Within hybrid DFT (HSE06), a neutral P-on-Nb antisite (P_Nb) in ZrNb₂P in #63 (24-atom supercell) is found to have a density of states within about 0.4 eV of the Fermi energy of 0.355 states/eV per atom.
Within DFT (PBEsol), the (111) surface of AuGa2 in Fm-3m (10.5 Å film) is found to have a density of states within about 0.2 eV of the Fermi energy of 0.440 states/eV per atom.
Within DFT (r2SCAN), B substituting for C (site 1 of 2) in Ti5V2C3 in R-3m (1 in 12) is found to have an a-axis lattice constant of 2.996 Å, a c of 49.64 Å, an average nearest-neighbor distance at the 6-coordinate dopant site of 2.164 Å and a volume change per atom of 1.107 %.
the half-Heusler TiIrAs (110) surface in #216 (thickness t = 6.2 Å) was studied in DFT (PBEsol), where its work function Φ equals 4.2 eV.
Within hybrid DFT (HSE06), Au-site Ag (Ag_Au) (next to 5 Au, 4 Sc and 1 V) in ScVAu₄ in #123 (1 out of 16) (remark: doubtful: the cells may be in different spin or electronic states, so their differences needn't come from the stated change) is found to have a ΔE_sub of 0.8 eV.
NbWMo2Se8 in Cm was studied in hybrid DFT (HSE06), where its density of states within about 0.4 eV of the Fermi energy equals 0.235 states/eV per atom.
Within hybrid DFT (HSE06), Ba₄Zn₂N₂SbAs in #6 is found to have an atomic volume of 27 Å³/atom.
Within r²SCAN+rVV10+SOC, the (001) surface of Rh5CuAl6 in Immm (12.8 Å film) is found to have a density of states within about 0.2 eV of the Fermi energy of 0.356 states/eV per atom.
the ScZr₂Co (100) surface in #62 (thickness t = 12.3 Å) was studied in DFT-LDA, where its work function Φ equals 3.7 eV.
Within DFT-LDA, MnB in #63 (remark: doubtful: it includes the strain energy of another functional's geometry) is found to have a ΔHf of -0.5 eV per atom. Measurements on MnB (Pnma) find a formation enthalpy of -75.3 kJ/mol (298 K).
Ca2RuZn6 in P-3m1 was studied in r²SCAN+SOC, where its density of states within about 0.2 eV of the Fermi energy equals 0.395 states/eV per atom.
Within rVV10, Hf-site Sb (Sb_Hf) in Hf₂TiSe₄Te₂ in #12 (1 out of 6) is found to have a ΔE_sub of 3.1 eV.
Within rev-vdW-DF2, a 2D form of ordered In₀.₅Ga₀.₅S in #186 (3 layers thick) is found to have an electron band mass of 0.21 m₀.
Within r²SCAN+rVV10, Cd3HgZn3Te7 in Cm is found to have a computed largest gap near EF of 0.993 eV and a computed gap between the highest occupied and lowest unoccupied levels of 0.993 eV.
Within hybrid DFT (HSE06), YMnAu4 in P4/mmm is found to have a density of states within about 0.2 eV of the Fermi energy of 0.273 states/eV per atom, a spin polarization near the Fermi level of -12.42 % and a maximum spin magnetic moment on a single atom of 4.479 μ_B.
Within r²SCAN+D3(BJ), Hf-site Lu (Lu_Hf) in HfSe₃ in #11 (1 out of 8) is found to have an a-axis lattice constant of 5.408 Å, a unit-cell parameter b of 3.723 Å, a c of 9.526 Å and an average nearest-neighbor distance at the 8-coordinate dopant site of 2.851 Å.
Within sX-LDA, ordered HfSi₀.₂₅Ge₀.₇₅ in #221 (remark: doubtful: it includes the strain energy of another functional's geometry) is found to have a mixing energy relative to HfSi and HfGe in the Fm-3m structure of 2.340 meV atom⁻¹.
The (100) surface of KNa2P in Pmmn (4.9 Å film) was studied in HSE12, where its EA equals 2.0 eV.
Within DFT-LDA, As-site Sn (Sn_As) (8-fold site) in ordered SrAg₂Sb₀.₅As₁.₅ in #21 (1 out of 9) (remark: doubtful: it includes the strain energy of another functional's geometry) is found to have a ΔE_sub of 0.1 eV.
Ti2WAl9 in Fmmm was studied in DFT-LDA, where its density of states within about 0.4 eV of the Fermi energy equals 0.294 states/eV per atom and its mixing energy relative to TiAl₃ and WAl₃ in the I4/mmm structure equals -38.72 meV atom⁻¹.
Within DFT (PBEsol), the BiAs₃Se₆ (010) surface in #11 (thickness t = 7.7 Å) is found to have an EA of 4.6 eV.
Within SevenNet-l3i5 (machine-learned potential), a neutral Rh vacancy defect (v_Rh) in LiZrRhSn in #216 (relative to the pure elements, supercell of 32 atoms) is found to have an energy of formation of 2.6 eV.
Within DFT (PBEsol), V3Mo3Si2 in R32 is found to have a computed band gap Eg of 0.0 eV.
Within DFT (r2SCAN), Ca4Zn2N2BiSb in Pm is found to have an average distance between Bi and its 2 nearest neighbours of 2.621 Å and an average distance between Sb and its 2 nearest neighbours of 2.571 Å.
Within DFT-LDA, Zr-site W (W_Zr) in ZrTi₄Co in #123 (1 out of 4) (remark: doubtful: it includes the strain energy of another functional's geometry) is found to have a ΔE_sub of 0.7 eV.
Within MACE-MPA-0 (machine-learned potential), TaNb3Co8Al4 in Pm-3m is found to have a Hill shear modulus of 66.23 GPa, a polycrystalline Young's modulus (Hill) of 180.3 GPa, a maximum zone-centre phonon frequency ω_max of the modelled cell of 338.3 cm-1, a mixing energy relative to NbCo₂Al and TaCo₂Al in the Fm-3m structure of -1.202 meV atom⁻¹, a Voigt-Reuss-Hill Poisson ratio ν_VRH of 0.361 and a speed of sound (longitudinal, polycrystalline) of 6.057 km/s.
Within DFT (PBEsol), the FePt₂Au (110) surface in #123 (thickness t = 7.8 Å) is found to have a work function Φ of 5.3 eV.
Na₃NpO₄ in #69 was studied in DFT (PBEsol), where its total magnetic moment per cell equals 8 μ_B and its maximum spin magnetic moment on a single atom equals 1.666 μ_B.
Within HSEsol, SrRuAlO₆ in #149 is found to have a maximum spin magnetic moment on a single atom of 0.585 μ_B.
Within DFT (r2SCAN), the SnPtO₄ (110) surface in #109 (thickness t = 11.6 Å) is found to have an EA of 6.4 eV.
Pb-site Si (Si_Pb) in PbO₂ in #62 (1 out of 8) was studied in DFT (r2SCAN) (remark: doubtful: the average over energy may be far from the value at the Fermi level itself, and can even change the other way), where its density of states within about 0.4 eV of the Fermi energy equals 0.284 states/eV per atom.
Within r²SCAN+SOC, the (100) surface of SrAgTeF in P4/nmm (10.7 Å film) is found to have an ionization potential (IP) of 3.4 eV.